Calculated properties

ωB97M-V/C-PCM//B3LYP-D4 with no outer waters run on the aqueous equilibrium [Zn(H2O)6]²⁺ + C6H6NO6³⁻ ⇌ [Zn(C6H6NO6)(H2O)2]⁻ + 4 H2O, ligand, in any protonation state: nitrilotriacetate (remark: the same calculation in ωB97M-V/SMD missed its lab check) finished: common logarithm of the equilibrium binding constant at 25 °C = 38.7